We ran PET-OMat-S (machine-learned potential) on Mg4CuAl (space group #97) and found that its V/N is 19.6 Å³/atom.
We ran HSE06 on Fe3Ir (space group #223) and found that its V/N is 13.3 Å³/atom.